When gaseous SnH3(hmds) (name: (bis(trimethylsilyl)amido)trihydridotin) is calculated with ωB97M-V//ωB97X-D3(BJ) (remark: not checked against measurements), the vertical ionization energy is 8.54 eV, the adiabatic ionization energy is 7.95 eV, the adiabatic electron affinity is 0.12 eV and the anion vertical detachment energy is 1.90 eV.
We ran HSE06 on Al on Si's site next to Sc on Si's site in 4H-SiC in P63mc (4H polytype, charge -1, spin 1/2, on the hexagonal site of Si and the quasi-cubic site of Si, about Cs symmetry, nucleus: Si with 4 C at 1.83 to 1.88 Å, 1.83 Å from the atom with the most spin, mean of 2 alike) (remark: the isotropic part lacks core polarization) and found that its principal ²⁹Si hyperfine value (smallest in size) is 29.2 MHz, its principal ²⁹Si hyperfine value (middle in size) is 29.5 MHz and its principal ²⁹Si hyperfine value (largest in size) is 30.7 MHz.
When the etch step (*NH)2(*O)SiF + HCl(g) → (*NH)(*O)SiClF + *NH2 (HCl breaking the Si-N back bond) on NH2/OH/NH-terminated a-Si2N2O (1.7, 3.4 and 3.4 groups/nm², respectively) (on the Si atom starting with Si–F (1.59 Å), Si–O (1.64 Å) and Si–N (1.69, 1.71 Å) bonds, rupture of the 1.71 Å bond, 1.18 nm² per cell) is calculated with rev-vdW-DF2//r2SCAN+rVV10 (remark: not checked against measurements; a proton is already shared or passed in the adsorbed state; one patch of a glass that a learned potential made; one site of one small amorphous model; the surface is metastable, as it has a lower form), the adsorption energy before reaction (negative if bound) is -0.85 eV.
When gaseous Te(SiH3)2 (name: bis(silyl)tellurium) is calculated with binary-encounter-Bethe (BEB) theory on Hartree-Fock orbitals with an ωB97M-V threshold (remark: this method missed its lab check), the peak total electron-impact ionization cross section is 14.1 Å².
We ran TASK on r2SCAN+rVV10 geometries on a ferroelectric Pca2_1 HfO2(001) film sandwiched between Mo(110) electrodes under short-circuit conditions (8 cation planes thick, bcc Mo strained to fit the film, abrupt single-domain model, polarization counted from cubic fluorite, with 1/2 N added for each outermost cation at its top interface, polarized away from the top interface) (remark: the same calculation in HSE06 missed its lab check) and found that its electron barrier (interface that the polarization points away from) is 2.43 eV, its electron barrier (interface that the polarization points toward) is 2.85 eV, its hole barrier (interface that the polarization points away from) is 3.43 eV and its hole barrier (interface that the polarization points toward) is 3.01 eV.
When GaN in the NaCl (B1) structure containing 12.5% magnesium and 4.17% tungsten on the metal sites (0 GPa, Ga40Mg6W2N48 quasirandom supercell, single configuration) is calculated with r2SCAN+rVV10, the effective coordination number of Ga is 5.8, the mean bond length of Ga is 2.104 Å, the effective coordination number of Mg is 5.9, the mean bond length of Mg is 2.181 Å, the effective coordination number of W is 5.2 and the mean bond length of W is 1.994 Å.
When CH2CH2I on Cl/Ru(0001) at an Cl precoverage of 5.9 atoms/nm² (1.02 nm² of surface per periodic cell) is calculated with rev-vdW-DF2 (remark: this method missed its lab check on clean surfaces), the formation energy (against CH4(g), HI(g) and H2(g)) is 1.05 eV.
When an O atom (bonded to 1 In and 3 Ga at 1.89 to 2.26 Å) in amorphous indium-gallium oxide (1:5 In:Ga) (pristine structure from quench run 6) is calculated with r2SCAN (remark: such values missed their lab check; a learned potential made the glass), the quadrupole coupling C_Q of ¹⁷O is 3.37 MHz and the field-gradient asymmetry η is 0.34.
We ran HSE06 on Cu on In's site with added H near the interface of amorphous HfO2 on amorphous In2O3 (3.2 Å into the amorphous In2O3 from interface 1) (remark: one site in one model; includes a wider rearrangement of the stack; not checked against measurements) and found that its binding energy (positive if bound) relative to a free H atom (charge +4 before and after) is 5.27 eV and its binding energy (positive if bound) relative to a free H atom (Fermi level at the VBM of amorphous In2O3) is 5.27 eV.
When Sn_Hf in HfSiO4 in I41/amd (charge -1, spin 1/2, about D2d symmetry, nucleus: O with 1 Si at 1.61 Å, 1 Hf at 2.17 Å and 1 Sn at 2.20 Å, 2.2 Å from the atom with the most spin, mean of 4 alike) is calculated with HSE06 (remark: this charge is never the stable one), the principal ¹⁷O hyperfine value (smallest in size) is -94.6 MHz, the principal ¹⁷O hyperfine value (middle in size) is -95.0 MHz, the principal ¹⁷O hyperfine value (largest in size) is -124 MHz and the core-polarization part of the isotropic ¹⁷O hyperfine coupling is 6.56 MHz.
We ran HSE06 on r2SCAN geometries on an O atom (bonded to 1 In and 2 Ga; 2.75 Å from the defect) at an O vacancy (charge 0; the missing O was bonded to 2 Ga and 2 Zn; nearest metals Zn at 1.5 Å, Ga at 1.5 Å, Zn at 2.3 Å, Ga at 2.3 Å and Ga at 3.5 Å) in In-Ga-Zn oxide (amorphous, 1:3:2 metal atomic ratio) (remark: such values missed their lab check; a learned potential made the glass) and found that its quadrupole coupling C_Q of ¹⁷O is 5.14 MHz.
When the reaction N-H* + SiH2Me2 → N-SiHMe2* + H2 (first ligand exchange) on (0001) face of β-Si3N4 bearing 6.0 NH2 and 6.0 NH per 100 Å² (calculated in a cell of 1.50 square nanometers) is calculated with rev-vdW-DF2//r2SCAN+rVV10 (remark: r2SCAN+rVV10 missed its lab check on barriers), the activation barrier (from the adsorbed state) is 1.50 eV, the transition-state energy (relative to the separated reactants) is 1.18 eV, the reverse barrier (from the adsorbed products) is 1.92 eV and the overall barrier (largest rise from any state to a later one, desorption included) is 1.50 eV.